The (11-20) surface of FeCo3Pd2 in P3m1 (7.8 Å film) was studied in HSE06 hybrid DFT, where its density of states within about 0.2 eV of the Fermi level equals 0.244 states/eV per atom, its spin polarisation near the Fermi level equals 1.68 % and its largest spin moment on one atom equals 3.304 μB.
Within OFR2, TaSnS3Se in P3m1, no. 156 (remark: doubtful) is found to have a density of states within about 0.4 eV of the Fermi level of 0.296 states/eV per atom.
A neutral native Bi interstitial in AgCuBiO4 in Imma, no. 74 (28-atom supercell, referenced to the pure elements) was studied in DFT-LDA (remark: doubtful: it includes the strain energy of another functional's geometry), where its defect formation energy equals -3.30 eV.
Within N12, La replacing Ba in BaPd2InAl in Cmme, no. 67 (1/6 substitution) (remark: doubtful: it includes the strain energy of another functional's geometry) is found to have a substitution energy of -0.93 eV.
The (100) surface of FePdNi3 in P-1 (8.2 Å film) was studied in r2SCAN meta-GGA, where its net moment equals 1.18 μB/atom.
Within r2SCAN meta-GGA, Se replacing S (site 2 of 5) in In2SnS5 in P1, no. 1 (1/20 substitution) is found to have a substitution energy of 0.07 eV.
Within r2SCAN meta-GGA, a neutral O vacancy (site 1 of 2) in KCr4O8 in I4/m (26-atom cell, from the pure elements) is found to have a defect formation energy of 3.81 eV.
Within HSE06 hybrid DFT, Co8Ni2Pt in C2/m, no. 12 (remark: doubtful: it includes the strain energy of another functional's geometry) is found to have an energy of formation of -0.17 eV/atom.
Within DFT (PBEsol), ordered Sr2PtCd3Al2.5Ga1.5 in Fmm2, no. 42 is found to have an energy of formation of -0.37 eV/atom.
Within BEEF-vdW, Bi replacing Se (site 5 of 7) in ordered HfTaSe3.5Te0.5 in Pm, no. 6 (1/14 substitution) is found to have a density of states within about 0.4 eV of the Fermi level of 0.458 states/eV per atom.
Within DFT (PBEsol), PtSbTe in P213, no. 198 is found to have a density of states within about 0.4 eV of the Fermi level of 0.464 states/eV per atom.
Within r2SCAN meta-GGA, Al substituting for Ga in Ga2Si2O7 in P21/c (1 in 8) is found to have a substitution energy of -3.02 eV.
Te replacing Sb (site 2 of 6) in ordered In0.375Ga0.625Sb in Pmm2, no. 25 (1/16 substitution) was studied in HSE06 hybrid DFT, where its theoretical widest gap near the Fermi level equals 0.232 eV and its theoretical gap between filled and empty levels equals 0.000 eV.
Within LAK, TiGaO3 in R3c, no. 161 (remark: doubtful: it includes the strain energy of another functional's geometry) is found to have an energy of mixing from Ga2O3 and Ti2O3 in the R-3c structure of 102.1 meV/atom.
Within SCAN, the (11-20) ordered Mg0.5Hg0.5Te surface in P3m1, no. 156 (4.6 Å thick) is found to have an ionization energy of 5.77 eV.
Within DFT (PBEsol), Pb replacing Ta in M-type GdTaO4 (1/4 substitution) is found to have a substitution energy of 9.26 eV.